{"formula": "free-standing HfO2 slab (parent phase: polar orthorhombic Pca21, orientation: (011), cation layers: 8)", "case": "polar axis [001], adsorbates: Cl⁻ (positive face) and H⁺ (negative face), 1 each per 37 Å²", "xc": "one-shot HSE06 on r2SCAN+rVV10 orbitals and geometries", "remark": "not checked against measurements; the bare film is only metastable; sensitive to the arrangement of H", "change in ionisation energy from the bare film (from the bulk band edge, mean of both faces) [eV]": 1.18}
{"formula": "free-standing Hf0.5Zr0.5O2 slab (parent phase: polar orthorhombic Pca21, orientation: (010), cation layers: 6)", "case": "polar axis along c, alternating Hf and Zr planes, 1 H2O adsorbed per 27 Å² surface cell on each side", "xc": "HSE06 on r2SCAN+rVV10 geometries", "remark": "not checked against measurements; the bare film is only metastable; sensitive to the arrangement of H", "change in ionisation energy from the bare film (from the bulk band edge, mean of both faces) [eV]": -0.81}